Computed values

thulium technetium nitride TmTcN₂ (No. 62), (103) surface plane / DFT-r2SCAN (remark: on (103), next to Tc) / activation barrier E_a for dissociative adsorption of CH₄(g) calculated with the r2SCAN functional 0.12 eV / r2SCAN activation energy for dissociation of adsorbed CH₄ 0.37 eV / energy of the CH₄ dissociation transition state with the r2SCAN functional 0.12 eV
Mg₃Al₂Si₃N₈ (No. 4), (001) surface plane / DFT-r2SCAN (remark: on (001), C nearest to Mg, H to N) / activation barrier E_a for dissociative adsorption of CH₄(g) calculated with the r2SCAN functional 0.18 eV / r2SCAN activation energy for dissociation of adsorbed CH₄ 0.47 eV / energy of the CH₄ dissociation transition state with the r2SCAN functional 0.18 eV